First-principles data

initially bare α-Al2O3(0001), after adsorbing 2.9 HF per nm², removal of one surface atom as H2O(g), 1.37 nm² cell | RPBE//r²SCAN+rVV10 (remark: not checked against measurements; an upper bound) | removal energy (at the easiest site found, with any ligands taken from the surface) 1.78 eV
hexagonal TaSi2 (space group P6_222, #180), isolated [0001] nanowire with a diameter of 1 nm, made, Ta12Si24 per period, 36 atoms in total | RPBE on rescaled r²SCAN geometries (remark: partly reconstructed from the ideal cut) | density of states at the Fermi level 0.272 states/(eV atom)
Ru substituting for Al at the coincidence interface of Al-terminated θ-CuAl2(001) with Ta-terminated WC-type TaN(0001), most stable site, one solute atom per 1.08 nm², matched at 3:15 surface cells, rotated by 15°, TaN strained by 0.1% and -3.7% | DFT (r2SCAN) (remark: an idealized interface, with no sites tried inside the TaN) | shortest Ru-Al distance from the solute 2.48 Å | shortest Ru-Cu distance from the solute 2.59 Å | Bader charge of the Ru solute -2.48 e | Voronoi volume of the Ru solute 14.2 Å³
free-standing β-Ga2O3 (100) slab (C2/m phase) with 6 cation layers, (hkl) relative to a 12.2 Å × 3.0 Å × 5.8 Å cell, 2 × 1 in-plane supercell, adsorbate-free, 2 Zn on Ga sites with 1 V_O per 35 Å² cell, dopants in the first cation layer | LDA on r²SCAN+rVV10 geometries (remark: the same calculation in r2SCAN+rVV10 missed its lab check) | segregation energy from the film's middle (negative if favorable) -0.455 eV per Zn
a rearranged form of hydroxylated tetragonal SrTiO3(001), SrO-ended, with OH that bridge two Sr and lattice OH, after adsorbing 1.7 HF per nm², 1.21 nm² cell | HSE06//r²SCAN+rVV10 | highest occupied level of the slab's upper half (relative to vacuum) -6.32 eV | lowest unoccupied level of the slab's upper half (relative to vacuum) -2.58 eV
bare monoclinic HfO2(001), surface Hf atom (bonded to 6 O and H; 1.2 Å below the adsorbate-free surface's top heavy atom) beside intact adsorbed SiH4, coverage 0.95 per nm² | PBEsol ΔSCF on r²SCAN+rVV10 geometries (remark: its lab check passed, but had no case like this; the surface is metastable, as it has a lower form; at best metastable, as a reacted form is lower; a bond of the surface opens; less sure for a transition metal in a compound) | core-level Hf 4f7/2 binding-energy shift (relative to the substrate's own line) 0.08 eV
Si(111), with one CH3 on each top Si atom, F atom (bonded to C of the surface) of reacted ClF3 (split into ClF (with no bond to the surface), CH3F (with CH3 from the slab, with no bond to the surface) and F (on Si)), coverage 0.87 per nm² | r²SCAN ΔSCF on r²SCAN+rVV10 geometries (remark: not checked against measurements; other products may be lower) | initial-state part of the F 1s shift (relative to F bonded to Cl in gaseous ClF3, a mean over 3 such atoms) -1.29 eV
polar orthorhombic (Pca21) HfO2 with Sc on 12.5% of the cation sites and W on 6.25% of the cation sites, unstressed, disorder represented by a single Hf26Sc4W2O64 quasirandom cell | DFT (LDA) (remark: not checked against measurements) | lattice constant a 5.176 Å | lattice constant b 4.960 Å | lattice constant c 4.987 Å
ligand exchange in water (C2H7NO + [Ir(H2O)6]³⁺ ⇌ [Ir(C2H7NO)(H2O)4]³⁺ + 2 H2O), ligand, in any protonation state: ethanolamine | r²SCAN-D4/SMD//B3LYP-D4 with no outer waters (remark: the same calculation in ωB97M-V/SMD missed its lab check; the method's mean absolute error on like measurements is 10.1 log units) | log10 of the binding constant at 25 °C 19.0
monoclinic Ga2O3, Zn–Mg complex (Zn_Ga–Mg_Ga), charge 0, spin 1, on the Ga site with 4 O at a mean 1.84 Å and the Ga site with 6 O at a mean 2.00 Å, about C1 symmetry, nucleus: Ga with 4 O at 1.81 to 1.89 Å, 1.89 Å from the atom with the most spin | PBEsol on HSE06 geometries (remark: the ground state is unsure; the isotropic part lacks core polarization) | isotropic ⁶⁹Ga hyperfine coupling a -32.7 MHz | axial ⁶⁹Ga hyperfine coupling b (A∥ = a + 2b) -0.66 MHz
GaN, In–F complex (In_Ga–F_N), charge +1, spin 1/2, about Cs symmetry, nucleus: In with 3 N at 2.12 Å, part of the defect and with the most spin | r²SCAN on HSE06 geometries (remark: this charge is never the stable one) | quadrupole coupling eQVzz/h of ¹¹⁵In 229 MHz | net spin on the atom (in its Voronoi cell) 0.311 electrons
a bilayer of α-In2Se3-type Ga2Te3 (fourfold side down) on α-In2Se3-type Ga2Te3 (fourfold side up) sliding from AcBbA BcCaB to AcBbA CaAbC stacking, sites lettered from the bottom, anions in capitals | rev-vdW-DF2 (remark: not checked against measurements; rough, as the gap is nearly or fully closed; a layer's own planes slip at some shifts, so it may keep its form only by symmetry) | change in the electrostatic potential step (vacuum above minus below) 26.3 mV | switchable 2D polarization (half the magnitude of the change in the vertical dipole per area) 0.116 pC/m
oxidation of the Ge-Si linkage of the cluster Ge(OH)3-SiH3, modelling SiGe, by aqueous CH₃COOOH in the presence of HF, stepwise oxidation mechanism, with 3 additional explicit waters, etchant as a preformed complex at 1 M | ωB97M-V/SMD//B3LYP-D4 (remark: this method missed its lab check) | electronic energy of the third intermediate relative to the separated reactants (with the bond whole) -30.6 kJ/mol | electronic energy of the fourth transition state relative to the separated reactants (Ge-Si breaks) -25.3 kJ/mol | electronic energy of the fourth intermediate relative to the separated reactants (with the bond broken and nothing in its place) -100.4 kJ/mol | electronic energy of the fifth intermediate relative to the separated reactants (with the bond broken and nothing in its place) -90.2 kJ/mol | electronic energy of the sixth transition state relative to the separated reactants (H transfer) -87.1 kJ/mol | electronic energy of the sixth intermediate relative to the separated reactants (with the bond broken and nothing in its place) -92.8 kJ/mol
adsorbate-free Ir(111) surface, ordered monolayer of the carboxylic acid C8H8O2 (R-COOH → RCOO* + ½ H2, R = benzyl), grafting density 5.24 molecules/nm², 2 per simulation cell | r²SCAN+rVV10 on rev-vdW-DF2 geometries (remark: this kind of calculation missed its lab check; such changes were mostly too negative) | change in work function on coating -2.10 eV
aqueous-phase rupture of the Hf–N linkage in Hf(OH)3-NHHf(OH)3, a molecular model of surface-oxidised hafnium nitride, by H2O2 whose O–O bond stays unbroken, plus 3 explicit H2O, etchant conc. 1 M, route beginning with attachment of the incoming group to the metal | LC-ωPBE-D3(BJ)/SMD//B3LYP-D4 (remark: this method missed its lab check; the metal has fewer neighbors than in many solids, so may react far more easily than its film; the metal may hold too few waters; ωB97M-V's barriers on metals are below measured ones; forms with a further bridge, which can be much lower, were left out) | Gibbs energy barrier at 25 °C (largest rise from the reactants or any minimum reached first) 71.4 kJ/mol | log10 of the Eyring rate per bond in s⁻¹ (25 °C, 1 mol/L of etchant) 0.3
the gas-phase abstraction Rh(acac)3 + CH3 → Rh(CH3C(O)CHC(CH2)O)(acac)2 + CH4, acac: acetylacetonate | ωB97X-D3(BJ) | C-H distance (reacting bond in the first reactant) 1.10 Å | C-H Mayer bond order (reacting bond in the first reactant) 0.96 | Hirshfeld charge on the Rh in the first reactant 0.56 e | Hirshfeld charge on the C at the reaction site in the first reactant -0.11 e